Simulation summary

Q: What does HISS give for the neutral point defect V<sub>Te</sub> (site 3 of 3) in Pb<sub>6</sub>SeTe<sub>5</sub> (Pmmm) (24-atom supercell)?
A: The theoretical widest gap near the Fermi level is 0.591 eV and the theoretical gap between filled and empty levels is 0.591 eV.